Calculated properties

Task: estimate the SevenNet-0 (machine-learned potential) result for ordered Mo0.5W0.5N (P3m1) (4 + 4 superlattice).
Answer: V/N 10.3 Å³ per atom

Q: What does PBEsol give for TiHfCN (P4/mmm)?
A: The V/N is 10.9 Å³ per atom.

Task: estimate the PBE result for W2VCrN4 (P2/m) (1 + 1 superlattice).
Answer: V/N 9.4 Å³ per atom

Task: estimate the PBE result for ordered Zn0.5Cd0.5S (Pmmn) (2 + 2 superlattice).
Answer: V/N 18.7 Å³ per atom